[ωB97X-D3(BJ)] gaseous C3F3, name: trifluoropropargyl radical: least positive Hirshfeld charge on one F atom = -0.04 e, most positive Hirshfeld charge on one F atom = -0.01 e, least positive Hirshfeld charge on one C atom = -0.14 e, most positive Hirshfeld charge on one C atom = 0.17 e, lowest Hirshfeld spin population on one F atom = 0.06, highest Hirshfeld spin population on one F atom = 0.10
[ωB97X-D3(BJ)] gaseous CF3CH2I⁻, doublet, anion of: 1,1,1-trifluoro-2-iodoethane: least positive Hirshfeld charge on one F atom = -0.15 e, most positive Hirshfeld charge on one F atom = -0.11 e, Hirshfeld charge on the C atom that bears no H = 0.16 e, Hirshfeld charge on the CH2 group = -0.14 e, Hirshfeld charge on the I atom = -0.65 e, lowest Hirshfeld spin population on one F atom = 0.01
[ωB97X-D3(BJ)] gaseous c-C4H2F6⁻, doublet, much stretched, anion of: 1,1,2,2,3,3-hexafluorocyclobutane (remark: the ion is at best metastable): least positive Hirshfeld charge on one F atom = -0.48 e, most positive Hirshfeld charge on one F atom = -0.10 e, lowest Hirshfeld spin population on one F atom = 0.02, highest Hirshfeld spin population on one F atom = 0.27
[ωB97X-D3(BJ)] gaseous N2F4⁻, doublet, in loosely held pieces, anion of: tetrafluorohydrazine: least positive Hirshfeld charge on one F atom = -0.38 e, most positive Hirshfeld charge on one F atom = -0.09 e, Hirshfeld charge on each N atom = -0.03 e, lowest Hirshfeld spin population on one F atom = 0.00, highest Hirshfeld spin population on one F atom = 0.41, Hirshfeld spin population on each N atom = 0.10
[ωB97X-D3(BJ)] gaseous tfac, name: the neutral radical of the trifluoroacetylacetonato ligand: least positive Hirshfeld charge on one F atom = -0.09 e, most positive Hirshfeld charge on one F atom = -0.07 e, Hirshfeld spin population on the CH3 group = -0.01, lowest Hirshfeld spin population on one C atom that bears no H = -0.01, highest Hirshfeld spin population on one C atom that bears no H = 0.01, lowest Hirshfeld spin population on one O atom = 0.19
[ωB97X-D3(BJ)] gaseous CF3CH=CHF⁻, doublet, anion of: (E)-1,3,3,3-tetrafluoropropene (remark: the ion is at best metastable): least positive Hirshfeld charge on one F atom = -0.20 e, most positive Hirshfeld charge on one F atom = -0.13 e, least positive Hirshfeld charge on one CH group = -0.30 e, most positive Hirshfeld charge on one CH group = -0.17 e, Hirshfeld charge on the C atom that bears no H = 0.14 e, lowest Hirshfeld spin population on one F atom = 0.01
[ωB97X-D3(BJ)] gaseous CF3OH, name: trifluoromethanol: least positive Hirshfeld charge on one F atom = -0.10 e, most positive Hirshfeld charge on one F atom = -0.07 e, Hirshfeld charge on the C atom = 0.27 e, Hirshfeld charge on the OH group = 0.00 e
[ωB97X-D3(BJ)] gaseous i-C3F7, name: heptafluoroisopropyl radical: least positive Hirshfeld charge on one F atom = -0.07 e, most positive Hirshfeld charge on one F atom = -0.02 e, least positive Hirshfeld charge on one C atom = 0.02 e, most positive Hirshfeld charge on one C atom = 0.20 e, lowest Hirshfeld spin population on one F atom = 0.01, highest Hirshfeld spin population on one F atom = 0.14